{"compound": "4H-carborundum", "space_group": "P6₃mc", "system": "point defect Ir_Si, at a hexagonal (h) Si lattice site, total spin moment 1 μB in the 0 charge state and 2 μB in the -1 charge state", "method": "DD-r2SCAN", "generalised configuration coordinate offset ΔQ between the 0 and -1 charge states [amu^½ Å]": 0.64, "maximum ionic displacement between the 0 and -1 charge states [Å]": 0.08}